First-principles data

amorphous InGaZnO4 with 6.9 OH per nm², surface O atom (bonded to Zn and Ga, and to B of the adsorbate; 0.5 Å below the adsorbate-free surface's top heavy atom) beside reacted B2H6 (split into B2H5 (on O) and H (on Ga)), coverage 0.86 per nm²
functional: r²SCAN+rVV10
remark: one small patch, and a learned potential made the glass; the surface is metastable, as it has a lower form; other products may be lower
r(O-Zn): 1.94 Å
r(O-Ga): 2.03 Å
bond length between surface O and adsorbate B: 1.36 Å

OH-terminated amorphous SiO2 (4.1 OH nm⁻²), reaction O-H* + SiH3(nBu) → O-SiH2(nBu)* + H2 (SiH3(nBu) = butylsilane), 1.45 nm² periodic slab, gas held at 10 Pa
functional: transition-state theory on r²SCAN+rVV10
remark: not checked against measurements; one patch of a glass that a learned potential made; the slab has a lower form
log10 of the pre-exponential of the product desorption step in s⁻¹ at 250 °C: 11.9
log10 of the rate coefficient for desorption of the gaseous product in s⁻¹ at 250 °C: 12.4

F on O's site in amorphous In-Zn oxide (In:Zn = 1:1)
functional: DD-PBE0
remark: a learned potential made the glass; not checked against measurements; the sites that gave a value needn't be typical
site-to-site standard deviation of the oxygen vacancy filling energy (from ½F2, charge 0 → +1, E_F at the conduction band minimum): 0.39 eV

surface reaction H2O_ads → OH_ads + H_ads on NiSi(010) terminated by both Ni and Si atoms (axis convention b < a < c)
functional: harmonic transition-state theory on rev-vdW-DF2
remark: this method missed its lab check on barriers
200 °C forward rate constant, log10(k/s⁻¹): 12.4
300 °C forward rate constant, log10(k/s⁻¹): 12.5
400 °C forward rate constant, log10(k/s⁻¹): 12.5
log10 of the reverse rate coefficient in s⁻¹ per surface site at 300 °C, for unit coverages of the reacting species: 2.6
base-10 logarithm of the reactive sticking coefficient at 300 °C: 0.0

MoO2Cl2(ads) → MoO2Cl(ads) + Cl(ads) on MoSi2(112) (tetragonal, Si termination, O precoverage 12.1 nm⁻²), cell cross-section 1.24 nm^2
functional: optB88-vdW//rev-vdW-DF2
remark: this method puts whole depositions too far uphill; the surface itself rearranges; an adsorbed state may be short-lived; it may split as it lands; the layer rearranges into a higher form than its reference, and a lower one may exist; the layer has a lower arrangement that the search missed; may include a further rebuilding of the surface
reaction energy with each species adsorbed separately: 0.76 eV

(-111) face of bare monoclinic HfO2, ordered monolayer of the carboxylic acid C5H10O2 (R-COOH → RCOO* + H*, R = butyl, H* on a surface anion), 4.58 × 10¹⁴ molecules/cm², 2 per cell
functional: BEEF-vdW on rev-vdW-DF2 geometries
remark: not checked against measurements
reaction energy per molecule relative to the uncoated surface and gas-phase molecules (negative = favorable): -1.82 eV

4H-silicon carbide, diffusion of C-site O via C vacancies, path: the lowest for long-range travel within one plane, charge +2
functional: PBEsol
remark: a rival form or path lies close; not checked against measurements
migration volume ΔV_m = ∂E_m/∂P: 1.4 Å^3
strain derivative of the migration barrier for biaxial strain in the (001) plane (tensile positive): 243 meV/%
lowest (signed) strain coefficient of the migration energy among orientations, under uniaxial tension along [100]: 19 meV/%
largest (most positive) strain coefficient of the migration energy among orientations, under uniaxial tension along [100]: 216 meV/%

bare Mo(110), reaction MoOF4 → MoOF4* (between the inhibitors) at a full inhibitor layer of butanethiol (bound by BuSH → C4H9S* + ½ H2; 5.9 per nm²), less one molecule per cell,, 1.54 nm² cell
functional: r²SCAN+rVV10
remark: not checked against measurements; the inhibitors move aside, over an unknown barrier; the top may be a constrained point on the way into the layer
saddle-point energy relative to the isolated reactants: -1.38 eV

surface reaction cyclo[CH2CH2CH2CH2CH2]* → cyclo[CH2CH2CH2CH2CH]* + H* over the Al-terminated (110) plane of Al3Ti
functional: r²SCAN+rVV10//rev-vdW-DF2
remark: the same calculation in rev-vdW-DF2 missed its lab check
activation energy (E_a) relative to the adsorbed reactant state: 1.53 eV
apparent activation energy relative to the gas-phase reactant: 1.16 eV

amorphous mixed oxide of indium, gallium and zinc in the atomic proportions 1:1:2, O atom (bonded to 1 In, 1 Ga and 2 Zn; 3.51 Å from the defect) at interstitial H (charge +1; as a hydroxyl; nearest metals Zn at 2.4 Å, Zn at 2.6 Å, Zn at 2.9 Å, In at 2.9 Å and In at 3.4 Å)
functional: r²SCAN
remark: such values missed their lab check; a learned potential made the glass
nuclear quadrupole coupling constant C_Q of ¹⁷O: 2.72 MHz
quadrupolar asymmetry parameter η_Q: 0.58

gas-phase reaction AsH3 + NH3 → AsH2(NH2) + H2
functional: ωB97M-V//PBE0-D3(BJ)
remark: not checked against measurements
enthalpy change of the reaction at 298 K: 55.5 kJ mol⁻¹
Gibbs free energy of reaction at 298 K and 1 bar: 59 kJ mol⁻¹
Gibbs free energy of reaction at 500 K and 1 bar: 61 kJ mol⁻¹
Gibbs free energy of reaction at 700 K and 1 bar: 61 kJ mol⁻¹

B substituting for Si at the coincidence interface of C54 TiSi2(001) with Ta-terminated WC-type TaN(0001), one solute atom per 1.38 nm², matched at 7:19 surface cells, rotated by 4.2°, TaN strained by -1.2% and -1.8%, with a the shortest axis and c the longest
functional: r²SCAN
remark: not checked against measurements; an idealized interface, with no sites tried inside the TaN; the host has moments that may be an artifact
E_seg at the most stable segregation site, relative to a substitutional site in bulk TiSi2 (negative if bound): -1.32 eV

gas-phase reaction BCl3(SMe2) → BCl3 + Me2S
functional: a collision-limit estimate on CCSD(T)//PBE0-D3(BJ)
remark: not checked against measurements
maximum possible log10 k∞ at 200 °C, k∞ in s⁻¹: 11.3
maximum possible log10 k∞ at 300 °C, k∞ in s⁻¹: 12.4

(001)-(2×1) surface of Si, clean away from the reaction site, reaction GeH3* → GeH2* + H* (decomposition of an adsorbed fragment; the group's H moves to a surface Si atom that is three or more bonds from its site, and its Ge atom bonds to a surface Si atom that is two bonds from its site) at the two atoms of one dimer (Si-GeH3 and Si-H), periodic surface cell, 2.36 nm²
functional: r²SCAN+rVV10
remark: the path was followed in a higher electronic state
d_H-Si (new bond, final state): 1.49 Å
d_Ge-Si (new bond, final state): 2.46 Å

clean 2×1 Si(001) with all top-layer sites occupied by germanium, reaction SiH2Cl2(g) → SiHCl2* + H* (dissociative adsorption) at the two atoms of one dimer (bare Ge and bare Ge), periodic surface cell, 2.36 nm²
functional: rev-vdW-DF2//r²SCAN+rVV10
remark: not checked against measurements
adsorption energy prior to reaction, negative for binding: -0.44 eV
product energy referenced to the separated reactants: -1.51 eV

CH3C(CH2)CH3 adsorbed on (10-11)-oriented ε-TaN terminated by nitrogen atoms
functional: RPBE//rev-vdW-DF2
remark: the same calculation in rev-vdW-DF2 missed its lab check
binding energy to the surface (negative if bound): -0.57 eV
formation energy relative to CH4(g) and H2(g): 3.11 eV

elementary step cyclo[C(CHCH2)CCHCHCH]* → cyclo[C(CHCH2)CCCHCH]* + H* on the Ru(10-15) surface
functional: r²SCAN+rVV10//rev-vdW-DF2
remark: not checked against measurements
reaction energy with each species adsorbed separately: 0.08 eV

reactant-side complex (gas-phase protolysis, MoCl4 + HCOOH → Mo(HCOO)Cl3 + HCl), on the triplet surface
functional: ωB97X-D3(BJ)
d(Mo–Cl) for the bond broken by the reaction: 2.29 Å
MBO of the Mo–Cl bond that breaks in the reaction: 0.93
d(H–O) for the bond broken by the reaction: 0.99 Å
MBO of the H–O bond that breaks in the reaction: 0.89
Mo–O distance (bond formed in the reaction): 2.24 Å
Mayer bond index of the Mo-O bond that the reaction creates: 0.25

Zn_Al defect 4.7 Å below the Al(111) surface
functional: r²SCAN+rVV10 on rescaled rev-vdW-DF2 geometries
remark: the same calculation in rev-vdW-DF2 missed its lab check on pure metals
ΔE_sub (Zn from Zn(s), Al to Al(s)): 0.18 eV

GaN (wurtzite), La content 16.7% of cation sites, (0001) film, +3% biaxial strain, one Ga40La8N48 SQS
functional: r²SCAN
remark: not checked against measurements
unit-cell parameter a: 3.421 Å
lattice constant c: 5.236 Å

bare bixbyite In2O3(111), Hf atom (in Cl3Hf; bonded to 3 Cl, and to 2 O of the surface) of the adsorbed product of the step HfCl4 → HfCl3* + Cl*, coverage 0.56 per nm²
functional: PBEsol ΔSCF on r²SCAN+rVV10 geometries
remark: not checked against measurements; the product may have lower forms; less sure for a transition metal in a compound
Hf 4f7/2 BE shift from Hf with 4 bonded Cl neighbors in HfCl4 vapor: -2.60 eV

ruthenium aluminide (Pm-3m, no. 221), V_Ru–N complex, N adjacent to 2 Al and 3 Ru, including the cost of creating the vacancy, NH3 as N source with H2 as by-product, elemental reservoir for the removed Ru
functional: r²SCAN+rVV10 on rescaled r²SCAN geometries
remark: not checked against measurements
solution energy E_sol excluding zero-point energy: 2.89 eV
solution energy including r2SCAN zero-point energy: 2.48 eV

thermal ALD of Cu on the Cu(111) surface from alternating pulses of [CuCl]3 and H2, doses: 10 Pa for 2 s then 100 Pa for 10 s, with 5 s purges
functional: a mean-field microkinetic model on RPBE//rev-vdW-DF2 (worse than guessing on published processes)
remark: this model missed its lab check; growth may be false or begin too cold, as the functionals may put it too far downhill
ALD window lower temperature limit, 50–400 °C scan: 225 °C
atomic layer deposition window, upper temperature (scanned 50–400 °C): 375 °C

T-phase (P4mm) BaTiO3 (001) layer between two grounded Rh (001) contacts, 16 cation planes thick, ending in TiO2 below and BaO above, fcc Rh strained to fit the film, abrupt single-domain model, polarized toward the top interface, reached by spontaneous reversal from the opposite polarity, planes counted from the interface that the polarization points away from
functional: r²SCAN+rVV10
remark: not checked against measurements
out-of-plane polar cation–anion displacement in cation layer 13: 0.15 Å
out-of-plane polar cation–anion displacement in cation layer 14: 0.15 Å
out-of-plane polar cation–anion displacement in cation layer 15: 0.14 Å
out-of-plane polar cation–anion displacement in cation layer 16: 0.16 Å